* Al6CuNi (P-6m2): RPBE electronic density of states near the Fermi level (within about 0.2 eV) 0.516 states/eV per atom
* Cd3Ga2O8Si (Cm): GGA-PBE theoretical E_g 0.40 eV
* CdGdHgPt (F-43m): GGA-PBE electronic density of states near the Fermi level (within about 0.2 eV) 0.603 states/eV per atom, mean carrier speed at the Fermi energy 6.554 10⁵ m/s, spin polarization P close to the Fermi level -1.86 %, arithmetic mean of the Voigt and Reuss shear moduli 15.60 GPa, Hill Young's modulus E_H 44.05 GPa, elastic tensor component C11 97.99 GPa
* Pt3PdSi4 (Pm): SevenNet-l3i5 (machine-learned potential) average volume per atom 15.3 Å3/atom
* IKNiS6 (P312): MACE-MPA-0 (machine-learned potential) (remark: doubtful: it relaxed to a cell whose proportions differ from the given one's by over 8%) average volume per atom 31.7 Å3/atom
* BCo4Lu (P6/mmm): GGA-PBE a-axis lattice constant 4.950 Å, length of lattice vector c 6.810 Å; vs expt.: a = 4.94 Å (CeCo4B type, 298 K)
* SSeW, freestanding sheet: vdW-DF-C09 theoretical min. direct gap 1.851 eV
* TaSbO5 (Cmmm): HSE theoretical E_g 2.25 eV
* FeNiPdPt (Pmmm): EAM (force field) average volume per atom 12.9 Å3/atom
* Al3Ga2N6Y (P3m1): GLLB-SC direction-averaged hole mass m_h (harmonic mean) 1.266 m₀
* Al2AsIn4P3Sb2 (Cm): PET-OMAD-S (machine-learned potential) bulk modulus B 58 GPa
* cubic Ba2BiO6Ta (Fm-3m): SevenNet-0+D3(BJ) (machine-learned potential) average volume per atom 16.1 Å3/atom
* ordered In0.25Ga0.75Sb (Amm2): GGA-PBE θ_D from elastic constants 225.2 K
* SnO, sheet, -1.6% biaxial strain in its plane: PBE+D3 lowest zone-centre optic mode frequency (negative when imaginary) 87.66 cm-1
* ordered W0.5Mo0.5S2, freestanding sheet, on the lattice of WMoSe4: PBE0@PBE theoretical E_g 2.01 eV
* GaInMg3O6 (R3m): SevenNet-l3i5 (machine-learned potential) arithmetic mean of the Voigt and Reuss shear moduli 51.11 GPa, Hill Young's modulus E_H 135.3 GPa, elastic tensor component C11 199.2 GPa, elastic tensor component C12 103.4 GPa, elastic tensor component C13 84.87 GPa, elastic tensor component C33 204.1 GPa